When silver-site mercury (HgAg) in delafossite CrAgO₂ (space group R3̄m) (site fraction 1/7) is calculated with LDA+U (remark: not the ground state), the total spin magnetic moment of the cell is 20 Bohr magnetons and the largest local spin magnetic moment μ_spin is 2.918 Bohr magnetons.
We ran PBE on a neutral Al-on-As antisite in zinc-blende AlAs (space group F-43m) (54-atom cell) and found that its total spin magnetic moment of the cell is 2 Bohr magnetons and its largest local spin magnetic moment μ_spin is 0.190 Bohr magnetons.
We ran WC on a neutral fluorine interstitial (Fᵢ) in trigonal PtK₂F₆ (space group P3̄) (27-atom supercell) and found that its total spin magnetic moment of the cell is 1 Bohr magnetons and its largest local spin magnetic moment μ_spin is 0.425 Bohr magnetons.
When a neutral Ni vacancy in hexagonal CsNiF3 (space group P63/mmc) (30-atom cell) is calculated with revPBE, the total spin magnetic moment of the cell is 12 Bohr magnetons and the largest local spin magnetic moment μ_spin is 1.923 Bohr magnetons.
When indium-site lead (PbIn) in β-InSe (site fraction 1/16) is calculated with PBE+D3 (remark: doubtful: the moment doesn't fit the electron count, so bands are partly filled on this k-mesh), the total spin magnetic moment of the cell is 0.759 Bohr magnetons and the largest local spin magnetic moment μ_spin is 0.219 Bohr magnetons.
We ran PBEsol on a neutral Ga vacancy in Cu2GaInO4 (space group P-3m1) (32-atom cell) and found that its total spin magnetic moment of the cell is 3 Bohr magnetons and its largest local spin magnetic moment μ_spin is 0.209 Bohr magnetons.
When tin-site indium (InSn) (site 2 of 2) in NASICON-type Sn₂RbP₃O₁₂ (site fraction 1/4) is calculated with PBEsol, the total spin magnetic moment of the cell is 1 Bohr magnetons and the largest local spin magnetic moment μ_spin is 0.060 Bohr magnetons.
We ran PBE+D3(BJ) on lead-site indium (InPb) in trigonal Pb₂TiS₆ (space group P3̄m1) (site fraction 1/8) (remark: doubtful) and found that its total spin magnetic moment of the cell is 0.415 Bohr magnetons and its largest local spin magnetic moment μ_spin is 0.019 Bohr magnetons.